DFT results

Sr₃Cu₂RhO₉ (P3̄m1) | DFT-r2SCAN | effective mass of electrons 0.43 mₑ
CsInSnCl6 (P312) | r2SCAN+rVV10 | Cl quadrupolar coupling constant C_Q (absolute value) 19.0 MHz | highest NQR transition frequency for Cl 10.5 MHz
cesium hexachlorobismuthate(III) (C2/c) | r2SCAN shifted to the HSE06 gap + SOC | long-wavelength refractive index 1.81 | ion-clamped dielectric constant 3.27 | refractive index at 589 nm 1.87 | birefringence Δn at long wavelengths 0.016 | optical birefringence at 589 nm 0.018 | Abbe number 18; vs experiment: refractive index = 1.734 (at 589 nm, least principal value)
Y2GaS (Cmcm) | DFT-r2SCAN (remark: metallic, and in good metals electrons carry most of the heat) | bulk/shear modulus ratio 1.54 | P-wave velocity V_P 5.51 km/s | transverse wave speed c_T 3.25 km/s | Debye sound velocity v_D 3.60 km/s | characteristic Debye temperature Θ 379 K | minimal lattice thermal conductivity (k_min) 0.84 W/m·K